With r2SCAN+rVV10, we obtain for Al3AsO6 [R-3] a net magnetic moment μ of 0.00 μB per atom. Calculations on monoclinic PrSI [No. 14] with DFT (PBE) (remark: 4f moments left out) yield a net magnetic moment μ of 0.00 μB per atom.